an O vacancy near the interface of SiO2 on Si3N4 (model 2), 5.4 Å into the amorphous SiO2 from interface 1, at a site bonded to 2 Si; HSE06 (remark: one site in one model; shallow levels aren't counted; its rebonding leaves an atom further out short of a bond); most stable defect charge state with the Fermi energy at the amorphous Si₃N₄ valence-band edge 2 e; equilibrium defect charge in the n-type limit, E_F = E_C of amorphous Si₃N₄ 0.00 e